{"formula": "ordered TiSi₀.₅Ge₀.₅", "sg": "C2/m", "case": "-2.4% biaxial strain in the (001) plane", "xc": "DFT-PBEsol", "density of states within about 0.2 eV of the Fermi energy [states/eV per atom]": 0.500, "average vF [10⁵ m/s]": 3.405, "strain energy [meV per atom]": 11.34, "mean biaxial stress (tension positive) [GPa]": -5.347}
{"formula": "In₂O", "sg": "Pn3̄m", "xc": "MS2", "density of states within about 0.2 eV of the Fermi energy [states/eV per atom]": 0.516}
{"formula": "VAs₂", "sg": "P6₂22", "case": "on the lattice of VSi2", "xc": "DFT-PBEsol", "density of states within about 0.2 eV of the Fermi energy [states/eV per atom]": 0.606}
{"formula": "CsCl-type CdLa", "sg": "Pm3̄m", "xc": "rev-vdW-DF2", "density of states within about 0.2 eV of the Fermi energy [states/eV per atom]": 1.348, "average vF [10⁵ m/s]": 3.146}
{"formula": "Co2HfSi2", "sg": "I4/mmm", "xc": "DFT-PBEsol", "density of states within about 0.2 eV of the Fermi energy [states/eV per atom]": 0.507}
{"formula": "Ru", "xc": "WC", "density of states within about 0.2 eV of the Fermi energy [states/eV per atom]": 0.811, "average vF [10⁵ m/s]": 6.484}
{"formula": "Au2CuInSn4", "sg": "P2/m", "case": "+2.25% uniaxial strain along [100]", "xc": "DFT-PBEsol", "density of states within about 0.2 eV of the Fermi energy [states/eV per atom]": 0.422, "strain energy [meV per atom]": 2.217, "applied uniaxial stress (σ > 0 for tension) [GPa]": 1.356}
{"formula": "VSn₂", "sg": "P6₄22", "xc": "PW91", "density of states within about 0.2 eV of the Fermi energy [states/eV per atom]": 0.572, "near-EF spin polarization [%]": 13.02, "maximum atom-resolved spin moment [μ_B]": 1.030}
{"formula": "WPtS₂Te₂", "sg": "P6̄m2", "xc": "DFT-PBE", "density of states within about 0.2 eV of the Fermi energy [states/eV per atom]": 0.551}
{"formula": "TaMo", "sg": "Cmmm", "xc": "DFT (LDA)", "density of states within about 0.2 eV of the Fermi energy [states/eV per atom]": 0.621, "average vF [10⁵ m/s]": 7.432}
{"formula": "LaCu₂Si₂", "sg": "I4/mmm", "case": "+4.5% uniaxial strain along [110], other dimensions held", "xc": "DFT (LDA)", "density of states within about 0.2 eV of the Fermi energy [states/eV per atom]": 0.303, "strain energy [meV per atom]": 18.86, "applied uniaxial stress (σ > 0 for tension) [GPa]": 7.679}
{"formula": "NbMoPt₆", "sg": "P6̄m2", "case": "+2% uniaxial strain along [0001]", "xc": "DFT-PBEsol", "density of states within about 0.2 eV of the Fermi energy [states/eV per atom]": 0.555, "strain energy [meV per atom]": 6.244, "applied uniaxial stress (σ > 0 for tension) [GPa]": 6.728}
{"formula": "SrCo2Ge2", "sg": "I4/mmm", "case": "on the lattice of LaCo2Ge2", "xc": "DFT-PBEsol", "density of states within about 0.2 eV of the Fermi energy [states/eV per atom]": 0.565, "direction-averaged Drude plasma frequency [eV]": 3.581, "in-plane Drude plasma frequency [eV]": 3.275, "intraband plasma frequency ωp (E ∥ c) [eV]": 4.125, "ρ0λ averaged over transport directions [10⁻¹⁶ Ω m²]": 17.27, "ρλ perpendicular to the c-axis [10⁻¹⁶ Ω m²]": 17.94}
{"formula": "ordered TiS₁.₅Se₀.₅", "sg": "P3m1", "case": "-0.8% biaxial strain in the (0001) plane", "xc": "PBE+D3(BJ)", "density of states within about 0.2 eV of the Fermi energy [states/eV per atom]": 0.253, "strain energy [meV per atom]": 1.280, "mean biaxial stress (tension positive) [GPa]": -1.210}
{"formula": "Fe₃Pd₂", "sg": "Fmmm", "case": "on the lattice of Fe3Co2", "xc": "DFT-PBEsol", "density of states within about 0.2 eV of the Fermi energy [states/eV per atom]": 0.954, "near-EF spin polarization [%]": 4.53, "maximum atom-resolved spin moment [μ_B]": 2.293}
{"formula": "In2SbBi", "sg": "P4mm", "xc": "LAK", "density of states within about 0.2 eV of the Fermi energy [states/eV per atom]": 0.203, "average vF [10⁵ m/s]": 6.807}
{"formula": "TaWC₂", "sg": "P4/mmm", "case": "+1.5% biaxial strain in the (001) plane", "xc": "DFT-r2SCAN", "density of states within about 0.2 eV of the Fermi energy [states/eV per atom]": 0.399, "average vF [10⁵ m/s]": 8.408, "mean biaxial stress (tension positive) [GPa]": 12.27}
{"formula": "HfNbCN", "sg": "R3m", "case": "on the lattice of TiNbCN", "xc": "DFT-PBEsol", "density of states within about 0.2 eV of the Fermi energy [states/eV per atom]": 0.295, "average vF [10⁵ m/s]": 7.294}
{"formula": "B2 TiRu", "xc": "DFT-r2SCAN", "density of states within about 0.2 eV of the Fermi energy [states/eV per atom]": 0.233, "average vF [10⁵ m/s]": 6.959}
{"formula": "TaW₃Si₃Ge", "sg": "Pmm2", "case": "-2.4% biaxial strain in the (100) plane, other dimensions held", "xc": "DFT-PBEsol", "density of states within about 0.2 eV of the Fermi energy [states/eV per atom]": 0.502, "strain energy [meV per atom]": 28.77, "mean biaxial stress (tension positive) [GPa]": -13.21}
{"formula": "MoCrC2", "sg": "P63/mmc", "case": "-1% biaxial strain in the (0001) plane", "xc": "DFT-PBEsol", "remark": "doubtful: the average over energy may be far from the value at the Fermi level itself, and can even change the other way", "density of states within about 0.2 eV of the Fermi energy [states/eV per atom]": 0.308}
{"formula": "ordered KTa₀.₅Nb₀.₅S₃", "sg": "Pmm2", "xc": "DFT-PBEsol", "density of states within about 0.2 eV of the Fermi energy [states/eV per atom]": 0.136}
{"formula": "NbNiSi", "sg": "F-43m", "case": "at 4.5 GPa", "xc": "WC", "density of states within about 0.2 eV of the Fermi energy [states/eV per atom]": 0.868, "average vF [10⁵ m/s]": 3.326}
{"formula": "ZrHf₂C₂Si", "sg": "P3m1", "case": "-3.6% biaxial strain in the (0001) plane", "xc": "DFT-PBEsol", "density of states within about 0.2 eV of the Fermi energy [states/eV per atom]": 0.257, "strain energy [meV per atom]": 45.29, "mean biaxial stress (tension positive) [GPa]": -14.29}
{"formula": "NiAs-type MoN", "sg": "P6₃/mmc", "case": "+0.75% biaxial strain in the (11-20) plane", "xc": "DFT-PBEsol", "density of states within about 0.2 eV of the Fermi energy [states/eV per atom]": 0.475, "average vF [10⁵ m/s]": 6.883, "strain energy [meV per atom]": 2.581, "mean biaxial stress (tension positive) [GPa]": 5.770}
{"formula": "PdAu3Cu", "sg": "P3m1", "xc": "DFT-PBE", "density of states within about 0.2 eV of the Fermi energy [states/eV per atom]": 0.350}
{"formula": "GeSi3C3Sn", "sg": "Pm", "case": "-2.4% biaxial strain in the (010) plane", "xc": "PBE+D3(BJ)", "density of states within about 0.2 eV of the Fermi energy [states/eV per atom]": 0.045}
{"formula": "Ta2TiVC4", "sg": "P2/m", "case": "+3% biaxial strain in the (001) plane", "xc": "DFT-PBEsol", "density of states within about 0.2 eV of the Fermi energy [states/eV per atom]": 0.419, "strain energy [meV per atom]": 34.03, "mean biaxial stress (tension positive) [GPa]": 17.34}
{"formula": "Ni₃Ag₂CuSn₂", "sg": "Pmm2", "case": "+3% biaxial strain in the (001) plane", "xc": "AM05", "density of states within about 0.2 eV of the Fermi energy [states/eV per atom]": 0.493}
{"formula": "MgCNi3", "sg": "Pm-3m", "case": "at 3 GPa", "xc": "DFT-PBEsol", "density of states within about 0.2 eV of the Fermi energy [states/eV per atom]": 0.848}
{"formula": "SnAl₄", "sg": "I4/mmm", "xc": "DFT-r2SCAN", "remark": "doubtful", "density of states within about 0.2 eV of the Fermi energy [states/eV per atom]": 0.368}
{"formula": "C15 LaAl₂", "case": "at 4.5 GPa", "xc": "DFT-r2SCAN", "density of states within about 0.2 eV of the Fermi energy [states/eV per atom]": 0.535}